compound, symmetry, case, theory, remark, result
KCdSbCl6, "P312, No. 149", "biaxial ε∥ = -3%, (0001) plane", HISS+SOC, without LO-TO splitting, highest zone-center phonon 262 cm⁻¹
Mg2Cd2STe3, "Pmm2, No. 25", -, PBEsol, -, transverse speed of sound in a polycrystal 1.722 km/s; elastic Debye temperature 183.8 K
InPtPd2, "P4/mmm, No. 123", -, PBEsol, -, elastic constant C13 170.5 GPa; elastic constant C33 233.3 GPa; elastic constant C44 89.07 GPa; Drude plasma energy (mean over directions) 5.050 eV; Drude plasma energy (in the basal plane) 4.779 eV; Drude plasma energy (along c) 5.552 eV
TlNbOBr4, "C2, No. 5", under 3 GPa, r²SCAN+rVV10, without LO-TO splitting, highest zone-center phonon 655 cm⁻¹
SrCuPb, "P6_3/mmc, No. 194", -, PBEsol, without LO-TO splitting, highest zone-center phonon 154 cm⁻¹
Ag2ZnGeS2Te2, "Fmm2, No. 42", -, PET-OMat-S (machine-learned potential), -, shear modulus (Hill average) 12.94 GPa; Young's modulus (Hill average) 35.53 GPa; Poisson's ratio (Hill average) 0.373; longitudinal speed of sound in a polycrystal 3.486 km/s; transverse speed of sound in a polycrystal 1.568 km/s; elastic Debye temperature 176.5 K
BaPdF6, Fm-3m, -, r²SCAN+SOC, doubtful, electron effective mass 1.33 electron masses
CaHfIr, "P4/nmm, No. 129", -, HSE06, doubtful: it includes the strain energy of another functional's geometry, formation energy -0.65 eV per atom
Zr2Cu2GeSiAs2, "P-4m2, No. 115", -, r²SCAN, -, formation energy -0.67 eV per atom
InGa4Sb2P3, "Cm, No. 8", -, HSEsol, -, volume 23.9 Å³ per atom
AgNi2InSb, "P3m1, No. 156", -, LDA, -, volume 16.2 Å³ per atom
K2PtSe2, "Immm, No. 71", -, DD-PBE0, -, calculated smallest direct gap 2.829 eV
Sr2Mg4Bi3Sb, "Amm2, No. 38", -, PBEsol, -, volume 29.8 Å³ per atom
Si3CGe2, "I-4m2, No. 119", -3.6% strain applied along the [110] axis, GFN1-xTB (tight binding), -, volume 18.1 Å³ per atom
W2PtNi, "Pmm2, No. 25", -, PBEsol, -, bulk modulus 305 GPa
VPd2Al, "Fm-3m, No. 225", -, PBEsol, not the ground state, lowest optical phonon at the zone centre (negative if imaginary) 106.7 cm⁻¹